compound, space group, case, theory, remark, result
TaPt, -, "(110) film, about 9 Å thick ({11-22} on the underlying hexagonal axes)", WC, -, "near-Fermi-level density of states (DOS, window half-width ≈ 0.2 eV) 0.792 states/eV per atom"
Sc3Ru2Au, "P4/mmm, No. 123", "neutral point defect C_i, 24-atom cell", optB88-vdW, -, "near-Fermi-level density of states (DOS, window half-width ≈ 0.4 eV) 0.499 states/eV per atom"
Pt3Cu5, "R-3m, No. 166", -, GGA-PBEsol, -, "near-Fermi-level density of states (DOS, window half-width ≈ 0.4 eV) 0.532 states/eV per atom"
In2Ga3As2Sb3, Imm2, "(100) surface, 8.6 Å film", HSE06, -, calculated lowest direct bandgap 1.001 eV
Sr2HgP2, "Cmc21, No. 36", "neutral point defect V_Sr (9-fold site), 30-atom cell", LDA, -, calculated maximum gap around the Fermi energy 0.316 eV; calculated energy gap between occupied and unoccupied states 0.000 eV
MnPd4Cu4, "I4/mmm, No. 139", "(100) face, 7.9 Å film", HSE06, -, calculated energy band gap 0.00 eV
Ba2RuInO6, "Fm-3m, No. 225", "point defect Cl_O, 1 in 18", vdW-DF2, not the ground state, calculated energy gap between occupied and unoccupied states 0.040 eV
Cs3GaP2, "P21/c, No. 14", "point defect Cd_Ga (site 1 of 2), 1 in 8", SevenNet-l3i5 (machine-learned potential), -, substitutional energy 1.06 eV
Nb4CrFeB4, P4/m, -, GGA-PBEsol, -, formation enthalpy -0.69 eV per atom
Mg3ScNi4, "P4/mmm, No. 123", "(110) face, 6.5 Å film", BLYP, -, vacuum work function 3.13 eV
Sc2MnPt9, "P4/mmm, No. 123", "neutral point defect H_i, 24-atom cell", LDA, -, "near-Fermi-level density of states (DOS, window half-width ≈ 0.4 eV) 0.660 states/eV per atom; spin polarization near E_F 20.66 %; net spin magnetization integrated over the cell 7.88 μB; largest local magnetic moment (spin contribution) 3.591 μB"
CuAlSe2, "P42/m, No. 84", "(101) face, 4.2 Å film", HSE12, doubtful: it includes the strain energy of another functional's geometry, surface formation energy 0.39 J m-2
IrIn3, "Pnma, No. 62", "(100) face, 3.7 Å film", HSE06, -, vacuum work function 3.58 eV
Y3Ni2AuIn3, "P31m, No. 157", "point defect Sc_Y, 1 in 9", r²SCAN, -, "near-Fermi-level density of states (DOS, window half-width ≈ 0.4 eV) 0.584 states/eV per atom"
Ni2Au2In, "C2/c, No. 15", "point defect Pb_In, 1 in 6", WC, doubtful: it includes the strain energy of another functional's geometry, substitutional energy 0.96 eV
Au5Cu, "P4/mmm, No. 123", "(110) face, 8.1 Å film", HISS, -, calculated energy band gap 0.00 eV